Within r2SCAN+rVV10 shifted to the HSE06 gap, C6H18Cl2CoN18O4 (P1) is found to have a n_∞ of 1.66, a high-frequency dielectric constant of 2.76, a n(589 nm) of 1.68, an optical birefringence (λ → ∞) of 0.056, a double refraction for 589 nm light of 0.059 and a V_d of 60.

Zn4MnS5 (Cm) was studied in r2SCAN, where its hull distance equals 9 meV/atom, its cohesive energy of the solid equals 3.39 eV/atom and its theoretical density equals 3.97 g/cm3.

Within r2SCAN, Ba7In4 (P-6m2, hexagonal) is found to have an elastic shear modulus of 6.0 GPa, a Young's modulus (Y) of 16.1 GPa, a Poisson's ratio ν of 0.36, a theoretical density of 4.72 g/cm3, an incompressibility K of 18.7 GPa and a universal elastic anisotropy index of 4.7.

Within r2SCAN+rVV10, Cs3Ho2TmTe6 (C2/m, monoclinic) is found to have a hole effective mass along b of 0.37 m_0, a m_h* along a of 0.37 m_0 and an out-of-plane hole effective mass (⊥ ab) of 2.8 m_0.

Within r2SCAN, MgRuPtGa (Pmmm, orthorhombic) is found to have a number of electrons in occupied 4d states per Ru atom of 7.7, an occupied Ru 4d band center relative to the Fermi level of -1.63 eV, a number of electrons in occupied 5d states per Pt atom of 9.2, an occupied Pt 5d band center relative to the Fermi level of -3.28 eV, a number of electrons in occupied 4s states per Ga atom of 1.2 and an occupied Ga 4s band center relative to the Fermi level of -7.15 eV.

Within r2SCAN, Ca4Pd3Ag (Pmm2, orthorhombic) is found to have an average Bader charge of Ca of 1.35 e, an average Bader charge of Pd of -1.43 e and an average Bader charge of Ag of -1.11 e.

Within r2SCAN, Mg2CuAu4In (R-3m) is found to have a total DOS at the Fermi energy calculated with SOC of 0.26 per eV per atom.

Within r2SCAN, Y5GeSe4 (Immm, orthorhombic) is found to have a C44 of 31.0 GPa, a C55 of 81.5 GPa and a C66 of 31.8 GPa.